DFT results

rMS-RPBEl predicts that the niobium germanide Nb4Ge3 (I4/mmm) has a computed bandgap energy of 0.0 eV.
LDA gives CO2 (Pbcn) a computed bandgap energy of 6.5 eV.
LDA predicts that In2SnGeO7 (Cm) has a computed bandgap energy of 1.7 eV.
LDA predicts that Cd3Mg3S2Se4 (P3m1) (ε_[11-20] = -1%, uniaxial) has a computed bandgap energy of 1.2 eV.
HSE06 gives CaFe2BiO6 (R3) (spins ferromagnetic) a computed bandgap energy of 0.0 eV.
LDA predicts that C14H8Se2 (P21/c) (on the lattice of C14H8S2) has a computed bandgap energy of 2.2 eV.
HSE06 predicts that the actinium cadmium bismuth oxide AcCd2BiO6 (R3) (R3 ordering, 50% unlike pairs) has a computed bandgap energy of 1.9 eV.
r²SCAN predicts that BaCa2NP (P4/mmm) (on the lattice of SrCa2NP) has a computed bandgap energy of 0.0 eV.
GGA-PBEsol predicts that Cu2Al intermetallic (Immm) has a computed bandgap energy of 0.0 eV.
r2SCAN-L predicts that NbInF3 (Pm-3m) has a computed bandgap energy of 0.0 eV.
GLLB-SC gives K3NaNb4O12 (Im-3m) a computed bandgap energy of 3.7 eV.
HSE06 gives Hf4AlC2Te (P-6m2) a computed bandgap energy of 0.0 eV.